compound, space group, functional, bulk modulus K [GPa]
MgPtO3, #148, r²SCAN, 177
Sr8Hg8SeS15, P1, r²SCAN, 20
BaLaAgTe3, #63, r²SCAN, 34
Mg2Pd5Sb, #55, r²SCAN, 133
NaIrO3, #63, r2SCAN+rVV10, 118
TlCu(SO4)(OH), P21/m, r2SCAN+U+rVV10, 46
Na2BiO3, #15, r²SCAN, 79
D019 Zr3Al, -, r²SCAN, 102
Ba2DyV3O11, #14, r²SCAN, 72
LaMoO4, #15, r2SCAN+U, 131
CeRuSn, #12, r²SCAN, 87
FeB-type hafnium monoboride, -, r²SCAN, 204
PrNiSi2, Cmcm, GGA-PBEsol, 125
Zn2Ge2As3P, #5, r²SCAN, 73
TiNbSbO6, #2, r2SCAN+U, 115
Sc16RuMo7O48, #69, r²SCAN, 196
NbPd6Al, P4/mmm, r²SCAN, 194
TiS, P63/mmc, GGA-PBEsol, 155
MoCo2B4, #71, r²SCAN, 322
Cu2TiTe3, #12, r²SCAN, 46
Sr3AuZr4(AsO4)8, #1, GGA-PBEsol, 51
Co16Ru47Ge, #8, r²SCAN, 284
YSc2Mg2, #63, GGA-PBEsol, 49
AgSbSe, #62, r2SCAN+rVV10, 46